crystal & space group & system & lab value & functional & remark & result \\
\hline
monoclinic HfO2 & P21/c & Na on Hf's site, net spin 0 μB at charge -1 and 1 μB at charge -2 & - & HSE & one charge is never the lowest (negative U) & transition level above valence band (-1/-2) 1.69 eV; transition level below conduction band (-1/-2) 4.03 eV \\
CuAu-I AlAs$_2$Ga & - & N$_{i}$, ordered phase of the alloy & - & HSE & a lower state may be missing; this method missed its lab check & transition level above valence band (0/-1) 0.96 eV; transition level below conduction band (0/-1) 0.88 eV \\
wurtzite GaN & P63mc & Cd on Ga's site, in its lowest form at each charge & GaN (P63mc): defect level above the valence band 0.5 eV (for Cd, acceptor, approximate, from broad PL band assuming conduction band to acceptor recombination, photoluminescence) & HSE & not checked against measurements & transition level above valence band (0/-1) 0.52 eV; pressure coefficient of the transition level's height above the valence band (0/-1) 0 meV/GPa; pressure coefficient of the transition level's depth below the conduction band (0/-1) 39 meV/GPa \\
cristobalite-like germanium diselenide & I$\bar{4}$2d & La$_{Ge}$ & - & HSE & less sure for a partly filled d or f shell; a charge may not be stable; the host's gap may be too narrow; not checked against measurements & transition level above valence band (+1/0) 0.77 eV; transition level below conduction band (+1/0) 1.70 eV; transition level above valence band (0/-1) 0.83 eV; transition level below conduction band (0/-1) 1.65 eV \\
polar orthorhombic zirconia & - & Ti$_{Zr}$ & - & HSE & less sure for a partly filled d or f shell; the carriers may be the host's own; a charge may not be stable; the host's gap may be too narrow; this method missed its lab check & transition level above valence band (+2/0) 1.05 eV; transition level below conduction band (+2/0) 4.48 eV \\
2H-WS2 & P63/mmc & interstitial Co & - & G0W0@r²SCAN + r²SCAN+rVV10 relaxation energies & a lower state may be missing; less sure for a partly filled d or f shell; not converged with the cell's size; not checked against measurements & transition level above valence band (0/-1) 0.89 eV \\
InGaZnO4 & P2/m & Ag on Ga's site, with its cations ordered, in its lowest form at each charge & - & HSEsol & not checked against measurements & transition level above valence band (0/-1) 1.62 eV; pressure coefficient of the transition level's height above the valence band (0/-1) 12 meV/GPa; pressure coefficient of the transition level's depth below the conduction band (0/-1) 11 meV/GPa \\
hexagonal lanthanum oxide & P$\bar{3}$m1 & C$_{O}$, most stable geometry for each charge state & - & r²SCAN & not checked against measurements & transition level above valence band (0/-1) 2.30 eV; pressure coefficient of the transition level's height above the valence band (0/-1) 6 meV/GPa; pressure coefficient of the transition level's depth below the conduction band (0/-1) -4 meV/GPa \\